Computed values

Formula & Symmetry & System & Functional & Remark & Result \\
\hline
palladium zinc oxide Pd$_{3}$ZnO$_{6}$ & Cmmm & -1% [010] uniaxial strain & DFT (PBEsol) & - & optical absorption threshold at 10 per micron 1.322 eV; reflectivity R(λ = 589 nm) 47.41 %; index of refraction at 589 nm 3.762; optical extinction coefficient at a wavelength of 589 nm 2.437; index of refraction at 193 nm 1.398; optical extinction coefficient at a wavelength of 193 nm 1.635 \\
Ag8In3Sb & R3m & - & DFT (r2SCAN) & doubtful: the k-mesh, or the interpolation on it, may be too coarse & a 5.549 Å; c 27.29 Å \\
Au$_{2}$SiSe$_{2}$S & Cmc2$_{1}$ & - & RS-DDH & - & computed band-gap energy 2.1 eV \\
Nb8Rh & Fmmm & - & hybrid DFT (HSE06) & - & electronic density of states near the Fermi level (within about 0.2 eV) 0.768 states/eV per atom \\
Ga6AlPSb6 & Imm2 & -2% biaxial strain in the (001) plane & hybrid DFT (HSE06) & - & computed smallest direct gap 0.999 eV; m$_{h}$* (harmonic average over directions) 0.187 mₑ; elastic strain energy 7.102 meV/atom; mean in-plane stress σ$_{∥}$ (positive = tensile) -2.119 GPa \\
Cs2NaCoC6N6 & Fm-3m & +3.6% biaxial strain in the (001) plane, other dimensions held & DFT (r2SCAN) & doubtful & conduction-band effective mass 6.62 mₑ \\
Sc$_{5}$RhPd$_{4}$ intermetallic & P4/mmm & (100) biaxial strain, ε = -2% & DFT (PBEsol) & - & electronic density of states near the Fermi level (within about 0.2 eV) 0.636 states/eV per atom; mean in-plane stress σ$_{∥}$ (positive = tensile) -2.996 GPa \\
InB$_{3}$P$_{4}$ & P3m1 & - & r2SCAN+rVV10 & - & formation energy per atom -0.2 eV per atom \\
titanium indium oxide Ti$_{6}$In$_{2}$O & Fm$\bar{3}$m & - & DFT (r2SCAN) & - & VRH shear modulus G 59.05 GPa; E$_{VRH}$ 154.7 GPa; elastic stiffness c11 171.6 GPa; elastic stiffness c12 117.5 GPa; elastic stiffness c44 98.93 GPa \\
Sn$_{5}$SiGe$_{6}$ & P3m1 & (0001) biaxial strain, ε = -3% & AM05 & - & electronic density of states near the Fermi level (within about 0.4 eV) 0.108 states/eV per atom; elastic strain energy 20.52 meV/atom; mean in-plane stress σ$_{∥}$ (positive = tensile) -4.096 GPa \\
BAlPSb & Fmm2 & - & DFT (r2SCAN) & - & volume per atom 19 Å³/atom \\
Ga$_{2}$In$_{3}$P$_{2}$Sb$_{3}$ & R3m & - & PET-OMat-S (machine-learned potential) & - & compression modulus 44 GPa \\
Ca2MgSi2S7 & P-421m & - & hybrid DFT (HSE06) & - & optical absorption threshold at 10 per micron 5.054 eV; reflectivity R(λ = 589 nm) 13.59 %; index of refraction at 589 nm 2.168; optical extinction coefficient at a wavelength of 589 nm 0.000; index of refraction at 193 nm 3.075; optical extinction coefficient at a wavelength of 193 nm 1.370 \\
AlSCl & P2$_{1}$/m & - & r2SCAN+D3(BJ) & - & computed band-gap energy 4.4 eV \\
lithium magnesium iron oxide LiMgFeO$_{3}$ & Imm2 & - & DFT (r2SCAN) & - & conduction-band effective mass 3.25 mₑ \\
yttrium germanide Y$_{3}$Ge$_{7}$ & Cmmm & under biaxial strain of +3.6% in the (001) plane, other dimensions fixed & DFT (PBEsol) & - & electronic density of states near the Fermi level (within about 0.2 eV) 0.412 states/eV per atom; elastic strain energy 27.17 meV/atom; mean in-plane stress σ$_{∥}$ (positive = tensile) 5.688 GPa \\
barium calcium titanium oxide BaCaTi$_{2}$O$_{6}$ & Pmm2 & (100) biaxial strain, ε = +1.2% & evGW@r2SCAN & - & computed smallest direct gap 5.504 eV \\
barium tin hafnium oxide Ba$_{3}$SnHf$_{2}$O$_{9}$ & P4/mmm & at 1.5 GPa & DFT (PBEsol) & - & computed band-gap energy 2.8 eV \\
TiNb$_{11}$ intermetallic & Cmmm & -2% [100] uniaxial strain & DFT (r2SCAN) & - & volume per atom 18 Å³/atom \\
HgCu$_{2}$GeS$_{2}$Te$_{2}$ & C2 & - & HSE12 & - & computed smallest direct gap 0.946 eV \\
Cu$_{3}$AsSeS$_{3}$ & Ama2 & - & vdW-DF2 & - & electronic density of states near the Fermi level (within about 0.4 eV) 0.258 states/eV per atom \\
palladium copper oxide Pd$_{3}$CuO & Pm$\bar{3}$m & - & WC & without LO-TO splitting & highest optical phonon frequency at Γ 585 cm-1 \\
HgMg2Zn2STe4 & P1 & - & SevenNet-0 (machine-learned potential) & - & lowest zone-centre optic mode frequency (negative when imaginary) 28.19 cm-1 \\
L10-ordered FePd & - & - & MACE-MPA-0 (machine-learned potential) & not the ground state & formation energy per atom -0.1 eV per atom \\
C$_{12}$H$_{9}$NOS$_{2}$ & P2$_{1}$/c & at 2 GPa & r2SCAN+D3(BJ) & without LO-TO splitting & highest optical phonon frequency at Γ 3305 cm-1 \\
Co$_{4}$Zn$_{3}$Sn intermetallic & I4/mmm & - & DFT (r2SCAN) & - & volume per atom 12 Å³/atom \\
Mg$_{3}$LaHf$_{2}$ intermetallic & P4/mmm & - & SevenNet-l3i5 (machine-learned potential) & - & elastic stiffness c44 30.57 GPa; ν$_{H}$ 0.351; v$_{L}$ (polycrystal) 3.642 km/s; transverse wave speed c$_{T}$ in a polycrystalline solid 1.747 km/s; Debye characteristic temperature from elastic data 202.0 K \\
Sc4RhCo2Mg & R-3m & - & PET-OMat-S (machine-learned potential) & - & VRH shear modulus G 40.49 GPa; E$_{VRH}$ 106.1 GPa; elastic stiffness c11 143.8 GPa; elastic stiffness c12 73.00 GPa; elastic stiffness c13 67.35 GPa; elastic stiffness c33 138.3 GPa \\
GeSe$_{2}$ & I$\bar{4}$2d & - & DFT (r2SCAN) & - & conduction-band effective mass 0.66 mₑ \\
gold gallium selenide AuGaSe$_{2}$ & C2/m & in the unit cell of AuAlSe$_{2}$ & rev-vdW-DF2 & - & electronic density of states near the Fermi level (within about 0.2 eV) 0.086 states/eV per atom \\
GaBN$_{2}$ & P3m1 & under biaxial strain of +2% in the (0001) plane, other dimensions fixed & DFT (PBEsol) & without LO-TO splitting & highest optical phonon frequency at Γ 1029 cm-1 \\
LiAgBa$_{2}$Te$_{2}$F$_{2}$ & P$\bar{4}$m2 & +4.5% [001]/[100] shear strain & DFT (PBEsol) & - & computed smallest direct gap 1.989 eV \\